Simulation summary

Crystal; System; Functional; Remark; Result
bare platinum(111); reaction HfCl4 → HfCl3* + Cl*, 1.07 nm² cell, gas at 10 Pa; transition-state theory on rev-vdW-DF2//r²SCAN+rVV10; "this method missed its lab check on sticking probabilities; its electronic state is in doubt"; "activation energy of the reaction from the adsorbed state, from the local Arrhenius slope at 250 °C 0.29 eV; log10 k_fwd (k_fwd in s⁻¹, adsorbed reactant) at 250 °C 10.2; log10(k_−1/s⁻¹) for the reverse step at 250 °C 9.7; log10 of the forward turnover frequency in s⁻¹ at 250 °C, neglecting the reverse reaction 4.1"
electron-impact fragmentation of Sn(NCO)4 gas into the positive ion Sn(NCO)3⁺ and the negative ion NCO⁻; -; ωB97M-V//ωB97X-D3(BJ); not checked against measurements; thermochemical reaction threshold ΔE(0 K) 8.63 eV
wurtzite GaN alloyed with Sr and Ti at 8.33% and 8.33% of the cation sites, respectively; stress-free, one quasi-random Ga40Sr4Ti4N48 cell; HSE06; the same calculation in r2SCAN+rVV10 missed its lab check; "ordinary component of the high-frequency dielectric tensor, E ⊥ c 5.46; optical dielectric constant along the c-axis 5.66"
bare ruthenium(0001); "(cyclopentadienyl)tris(dimethylamido)hafnium adsorbed on a full inhibitor layer of pyridine (bound by pyridine → pyridine*; 2.5 per nm²), 1.57 nm² cell"; r²SCAN+rVV10; -; "interatomic distance of the closest molecule–inhibitor hydrogen–hydrogen pair 2.11 angstrom; precursor Hf height above the top non-hydrogen atom of the undisturbed layer 3.9 angstrom; Q_Bader(adsorbate) 0.02 e"
amorphous Al2O3 with 7.2 OH per nm²; "F atom (in ClF; bonded to Cl) of reacted ClF3 (split into ClFO (with O from the slab, with no bond to the surface) and 2 × F (on Al)), coverage 0.90 per nm²"; PBEsol ΔSCF on r²SCAN+rVV10 geometries; "not checked against measurements; one small patch, and a learned potential made the glass; the surface is metastable, as it has a lower form; other products may be lower; less sure, as electrons probably drifted into a level that the hole pulls down"; core-level shift (CLS) of F 1s with respect to the mean over the distinct F atoms bound to Cl in the free ClF3 molecule -2.56 eV
Si(100)-(2×1) with one OH and one H coadsorbed on each dimer in a non-alternating arrangement along the row; "F atom (bonded to Si of the surface; one of 3 alike) of reacted ClF3 (split into Cl (on Si) and 3 × F (on Si)), coverage 0.85 per nm²"; PBEsol ΔSCF on r²SCAN+rVV10 geometries; other products may be lower; E_B(F 1s) (adsorbate-free surface E_vac = 0, calibrated to one experimental line) 689.57 eV
F-terminated m-HfO2(-111) (18.3 F nm⁻²); "ligand transfer F* + BCl3 → Cl* + BFCl2, which hands Cl to a top Hf atom (originally bonded to 5 F and 3 O; already with 1 Cl in place of as many F), 1.31 nm² cell"; transition-state theory on RPBE//r²SCAN+rVV10; "r2SCAN+rVV10 missed its lab check on barriers; a lower path may exist; a surface atom is also pulled from its site; the starting surface has a lower form; the surface is metastable, as it has a lower form"; "log10 of the rate in s⁻¹ at which a free site reacts over the barrier with the gas at 1 Torr, 150 °C -9.0; log10 of the rate in s⁻¹ at which a free site reacts over the barrier with the gas at 1 Torr, 250 °C -7.0; log10 of the rate in s⁻¹ at which a free site reacts over the barrier with the gas at 1 Torr, 350 °C -5.7"
a-InGaZnO4 (cooling rate 270 K/ps); "Ga atom (bonded to 4 O; 3.19 Å from the defect) at an O vacancy (charge 0; the missing O was bonded to 2 In and 1 Zn; nearest metals Zn at 1.7 Å, In at 1.8 Å, In at 2.3 Å, Ga at 3.2 Å and Ga at 3.2 Å)"; r2SCAN; "such values missed their lab check; a learned potential made the glass"; "⁷¹Ga NMR quadrupolar coupling parameter C_Q -14.5 MHz; asymmetry parameter of the nuclear quadrupole interaction 0.76"
O-site Cl dopant in amorphous InGaZnO (In/Ga/Zn = 10/1/1); at an O site originally bonded to Ga at 1.86 Å, Ga at 1.87 Å, Zn at 1.97 Å, Fermi level at the conduction band minimum, against ½Cl2 and ½O2; DD-PBE0; "a learned potential made the glass; not checked against measurements; one site in one model; includes a lasting rearrangement of the glass"; formation energy of the defect in the +1 charge state 1.23 eV
removal of one neutral NO fragment from the free Co(CO)(NO)(PF3)⁻ ion to leave Co(CO)(PF3)⁻; -; ωB97M-V//ωB97X-D3(BJ); "not checked against measurements; spin-contaminated; a ground state's spin is unsure"; ΔE of dissociation at 0 K 2.61 eV
amorphous indium gallium oxide with an atomic In:Ga ratio of 3:1; O atom (neighbours In at 2.05 Å (which has 5 O), In at 2.11 Å (6 O), In at 2.15 Å (6 O)), defect-free, quenched sample 1, 1 eV broadening, energy scale calibrated to ZnO's measured peak; r²SCAN with a full core hole; "such values missed their lab check; a learned potential made the glass"; "E_onset (O K-edge, σ = 0.25 Mb) 531.59 eV; spectral centroid E_c of the oxygen K-edge absorption in the range 528 to 548 eV 538.29 eV; position of the 1st of 4 absorption peaks at the O K edge 533.4 eV; O K-edge NEXAFS peak energy (2nd peak out of 4) 537.0 eV; O K-edge absorption peak energy (3rd of 4 peaks) 539.5 eV; X-ray absorption peak energy E_p (O K edge, 4th of 4 peaks) 543.6 eV"
CF2 adsorbed on germanium (100)-(2×1) terminated with one H per dimer atom; coverage 0.78 per nm², reacted: CHF2 (with H from the surface, on Ge); HSE06-D3//r²SCAN+rVV10; "not checked against measurements; other products may be lower"; reactive adsorption energy E_ads vs. gas-phase adsorbate (more negative = stronger binding) -2.71 eV
amorphous In-Ga-Zn-O (In:Ga:Zn = 1:3:6); "In atom (bonded to 5 O; 2.89 Å from the defect) at an O vacancy holding two H (charge 0; as two H on metals; the missing O was bonded to 1 Ga and 3 Zn; nearest metals Zn at 2.0 Å, Zn at 2.1 Å, Ga at 2.6 Å, Zn at 2.8 Å and Zn at 3.3 Å)"; HSE06 on r²SCAN geometries; "such values missed their lab check, which had only other elements; a learned potential made the glass"; indium-115 quadrupolar coupling C_Q -254 MHz
anatase TiO2(101) covered with 10.3 F per nm²; top Ti atom (originally bonded to 4 O and 2 F) carrying 3 Cl (the surface has 3 F fewer), 1.16 nm² cell; r²SCAN+rVV10; a state may be metastable; "QTAIM charge of the Ti atom 2.21 e; Q_Bader(ligands, total) -1.63 e; outward movement of the Ti atom 1.95 angstrom; length of the shortest bond between Ti and a surface atom 1.79 angstrom; number of remaining Ti–surface bonds 2"
Sr–Zr pair (neutral atoms, isolated); lowest electronic state found, head-on collision, by centre-of-mass energy; scalar-relativistic LDA; not checked against measurements; "distance of closest approach r_0 at E = 1000 eV 0.642 angstrom; distance of closest approach r_0 at E = 3000 eV 0.4611 angstrom"
ZrO2 in the tetragonal P42/nmc phase with 12.5% indium and 12.5% niobium substitution on the cation sublattice; stress-free, one quasi-random Zr24In4Nb4O64 cell; HSE06 on r²SCAN+rVV10 geometries; the same calculation in r2SCAN+rVV10 missed its lab check; total energy difference with respect to the polar Pca2_1 polymorph 18.1 meV per formula unit
NH3/hydroxylated m-ZrO2(001), bridging OH density 7.5 nm⁻²; coverage 0.93 per nm², intact; HSE06-D3//r²SCAN+rVV10; not checked against measurements; adsorption energy, defined as E(adsorbate/surface) − E(surface) − E(free adsorbate) -1.06 eV
amorphous Si3N4 with surface densities of 4.3 NH2 and 4.3 NH per nm²; dichlorodimethylsilane adsorbed, 1.16 nm² cell; optB88-vdW//r²SCAN+rVV10; "not checked against measurements; one patch of a glass that a learned potential made; the slab has a lower form"; ΔE_ads for the molecularly adsorbed state (negative = stable) -0.68 eV
magnesium-doped ZnO, hexagonal BN-like polymorph with planarity enforced, 16.7% cation-site doping; clamped to the wurtzite phase's (0001) plane at +3% biaxial strain, one quasi-random Zn40Mg8O48 cell; r2SCAN; not checked against measurements; film energy relative to the wurtzite-type film 89.5 meV per formula unit
I⁻ production by DEA to gas-phase SeI4 with SeI3 as the neutral fragment; -; CCSD(T)//ωB97X-D3(BJ); not checked against measurements; thermochemical reaction threshold ΔE(0 K) -2.39 eV
gallium-doped tetragonal ZrO2 (space group P42/nmc) with Ga on 6.25% of its cation sites and compensating vacancies on 1.56% of its O sites; clamped to the polar phase's (111) plane at +2% biaxial strain, in its own lowest orientation, one quasi-random Zr30Ga2O63 cell; r²SCAN+rVV10; "this method missed its lab check; the tetragonal cell is distorted, and is tetragonal only on average; linear only in small fields"; "ε_r^S (static, mean) 66.5; static ε_zz at fixed strain, z along the film normal and the fourfold axis at about 55° to z 35.8; lowest principal clamped static permittivity ε^S 19.5; median principal value of the static relative permittivity tensor, constant strain 47.5; highest principal component of the static clamped-strain permittivity 132.6"
skutterudite LaOs4P12; r2SCAN structure; r2SCAN; -; ⟨v_F⟩ 2.62 ×10⁵ m/s
Si substituting for Al at the coincidence interface of Al-terminated θ-CuAl2(001) with O-terminated α-quartz SiO2(0001); one solute atom per 1.08 nm², matched at 3:5 surface cells, rotated by 15°, SiO2 strained by 3.5% and -0.4%; r2SCAN; "not checked against measurements; an idealized interface, with no sites tried inside the SiO2; the partner has distorted"; minimum segregation energy over all sites, relative to a substitutional site in bulk CuAl2 (negative if bound) -0.44 eV
gas-phase dissociative electron attachment e⁻ + YCl2(OMe) → YCl2⁻ + OCH3; -; ωB97M-V//ωB97X-D3(BJ); not checked against measurements; thermochemical reaction threshold ΔE(0 K) 3.47 eV
Ar–Fe pair (neutral atoms, isolated); lowest electronic state found, head-on collision, by centre-of-mass energy; scalar-relativistic MP2; "not checked against measurements; less sure, as one determinant describes the pair poorly"; "distance of closest approach r_0 at E = 1 eV 2.271 angstrom; distance of closest approach r_0 at E = 10 eV 1.466 angstrom"
gaseous SnCl2(NMe2)2; name: dichlorobis(dimethylamido)tin; ωB97M-V//ωB97X-D3(BJ); not checked against measurements; "vertical ionisation energy (VIE) 8.59 eV; ionization energy (adiabatic) 7.82 eV; adiabatic electron affinity 1.58 eV; anion vertical detachment energy 2.91 eV"
gaseous SiHFI2; name: fluorodiiodosilane; CCSD(T)//ωB97X-D3(BJ); not checked against measurements; "adiabatic electron affinity 1.11 eV; anion vertical detachment energy 2.47 eV"
gas-phase ion-pair formation e⁻ + Et2S2 → CH3CH2SSCH2⁺ (rearranged) + CH3⁻ + e⁻; parent molecule: diethyl disulfide; r²SCAN-D4//ωB97X-D3(BJ); not checked against measurements; thermochemical reaction threshold ΔE(0 K) 10.13 eV
protolytic elimination of HCl from PtCl2(CO)2 + N2H4 to form Pt(NH2NH)Cl(CO)2 in the gas phase; -; ωB97X-D3(BJ); -; "Pt–N internuclear separation for the new bond in the first-listed product 1.97 angstrom; Pt-N Mayer BO (bond formed, product 1) 0.87; Hirshfeld charge of Pt in the first product 0.33 e; length of the new hydrogen–chlorine bond in the second reaction product 1.28 angstrom; Mayer bond index for the H-Cl bond formed in the second product 0.99"
the aqueous equilibrium [Zn(H2O)6]²⁺ + H2P2O7²⁻ ⇌ [Zn(H2P2O7)(H2O)4] + 2 H2O; ligand, in any protonation state: pyrophosphate; ωB97M-V/SMD//B3LYP-D4 with no outer waters; "this method missed its lab check; the method's mean absolute error on like measurements is 8.1 log units"; "log10 K_assoc at T = 25 °C 12.1; standard Gibbs free energy of reaction at 25 °C -68.9 kJ mol⁻¹"
the reaction Pt(CH3C(O)CHC(CH2)O)* → Pt* + CH3C(O)CHC(CH2)O* on Si-terminated PtSi(011) (axes b < a < c); -; RPBE//rev-vdW-DF2; -; activation energy from the adsorbed reactant 0.32 eV
the gas-phase ligand exchange TaF5 + Si2H6 → TaHF4 + SiH3SiH2F; -; ωB97M-V//ωB97X-D3(BJ); -; "κ_Eck at 100 °C for the highest-lying TS 1; κ_Eck at 200 °C for the highest-lying TS 1; κ_Eck at 300 °C for the highest-lying TS 1; κ_Eck at 400 °C for the highest-lying TS 1"